Mn$_{5}$Se$_{4}$Br$_{2}$ (space group C2, No. 5) was studied in r2SCAN+rVV10, where its magnetization M equals 0.00 μB/atom.

Within r2SCAN+rVV10, CsGa$_{27}$Ge$_{25}$Te$_{26}$ (space group P3, No. 143) is found to have a volumetric mass density of 4.77 g/cm³, an energy above the convex hull of competing phases of 22 meV/atom and an E$_{coh}$ per atom of 3.43 eV atom⁻¹.

mercuric bromoiodide (HgIBr) (space group Cmc2$_{1}$, No. 36) was studied in r2SCAN+rVV10, where its elastic shear modulus equals 5 GPa and its tensile modulus equals 14 GPa.

Within HSE06, NaBr$_{2}$ (space group C2/m, No. 12) is found to have a theoretical minimum direct band gap of 2.99 eV.

KDy$_{2}$NiO$_{5}$ (space group Pnma, No. 62) was studied in r²SCAN, where its enthalpy of formation equals -2.73 eV atom⁻¹.

Within HSE06, Li2Cr2Si2O11 (space group R3) is found to have a theoretical minimum direct band gap of 4.14 eV.

Within r2SCAN+rVV10, K$_{4}$HgAs$_{2}$ (space group R$\bar{3}$m, No. 166) is found to have an elastic shear modulus of 8 GPa and a tensile modulus of 21 GPa.

Within r2SCAN+rVV10, Gd$_{2}$AsCl$_{2}$ (space group P$\bar{3}$m1, No. 164) is found to have an average volume per atom of 26.2 Å^3/atom.

iron dioxide (FeO$_{2}$) (space group C2/m, No. 12) was studied in r2SCAN+U, where its enthalpy of formation equals -1.14 eV atom⁻¹.

Ag$_{2}$ReI$_{6}$ (space group P$\bar{6}$2m, No. 189) was studied in r2SCAN+rVV10, where its theoretical minimum direct band gap equals 0.31 eV.

Within r2SCAN+rVV10, Ca2PbO3 (space group P21/m) is found to have an average volume per atom of 15.3 Å^3/atom.

Within r²SCAN, Li3Ni4MnO8 (space group I4/mmm) is found to have an average volume per atom of 8.4 Å^3/atom.